Simulation summary

4H-SiC [P63mc], interstitial C next to interstitial O, net spin 1 μB at charge +1 and 0 μB at charge 0 | r2SCAN (remark: such barriers missed their lab check, and real ones can be far lower) | Marcus capture barrier (hole capture at charge 0) 0.30 eV
beta-Si₃N₄ [No. 176], Oᵢ-Oᵢ pair, net spin moment: 0 μB for charge -2, 1 μB for charge -3, metastable defect configuration for charge -2 | DD-r²SCAN (remark: a lower electronic state was found; one charge is never the lowest (negative U); the pair isn't bound at some charges; other motions may carry the capture; from an extrapolated curve; such barriers missed their lab check, and real ones can be far lower) | Marcus capture barrier (hole capture at charge -3) 0.01 eV
Si, Au_{Si}-Cᵢ pair, spin magnetic moments of 1 and 0 μB in charge states 0 and -1, respectively | r2SCAN (remark: the spin is unsure; the same atoms are lower as another defect; may be a broken-symmetry spin state; such barriers missed their lab check, and real ones can be far lower) | Marcus capture barrier (electron capture at charge 0) 0.39 eV
bixbyite In₂O₃ [No. 206], Hᵢ-Oᵢ pair, spin magnetic moments of 1 and 0 μB in charge states 0 and -1, respectively | DD-r²SCAN (remark: one charge is never the lowest (negative U); the host also self-traps holes; such barriers missed their lab check, and real ones can be far lower) | Marcus capture barrier (hole capture at charge -1) 0.12 eV